Simulation summary

GGA-PBEsol run on monoclinic (P21/c) HfO2 with Lu on 6.25% of the cation sites and compensating vacancies on 1.56% of the O sites, clamped to the polar phase's (001) plane at -2% biaxial strain, in its own lowest orientation, one quasi-random Hf30Lu2O63 cell (remark: not checked against measurements) finished: orientationally averaged static dielectric constant, clamped cell = 17.1, clamped out-of-plane static dielectric constant with the long axis normal to the film and the 2-fold axis in-plane = 14.9, mean electronic dielectric constant = 4.94, lowest principal low-frequency permittivity at constant strain, electronic plus ionic = 14.5, ε2^S (static, ε1^S ≤ ε2^S ≤ ε3^S, principal values) = 17.9, largest principal static dielectric constant at fixed strain = 18.8
GGA-PBEsol run on polar orthorhombic (Pca21) ZrO₂ with Ba on 6.25% of the cation sites and Nb on 12.5% of the cation sites, σ = 0, single SQS configuration, Zr₂₆Nb₄Ba₂O₆₄ finished: orientationally averaged static dielectric constant, clamped cell = 30.3, static dielectric constant for E ∥ a (long axis), clamped cell = 26.4, b-axis static k value at fixed strain = 33.8, polar-axis (c) static dielectric constant, strain-clamped = 30.7